Calculated properties

| compound | symmetry | case | method | calculated widest gap near the Fermi level [eV] | calculated gap between filled and empty levels [eV] |
|---|---|---|---|---|---|
| Na₂KSbCl₆ | R3 | substitutional lead on the sodium site (site 1 of 2), site fraction 1/8 | PBEsol | 3.046 | 0.142 |